## orthorhombic NbRu6Al5 (space group Immm, orthorhombic), (001) surface, thickness t = 19.1 Å
SG4 results
remark: doubtful: it includes the strain energy of another functional's geometry
surface energy: 2.61 J/m²

## CmCl3 (space group P63/m), (0001) surface, 8.2 Å film
HISS results
remark: doubtful: it includes the strain energy of another functional's geometry
surface energy: 0.33 J/m²